Task: estimate the r2SCAN meta-GGA result for a (001)-oriented surface of RuCo$_4$ in C2/m, No. 12 (15.8 Å film) (remark: doubtful: it includes the strain energy of another functional's geometry).
Answer: surface energy γ 2.75 J/m²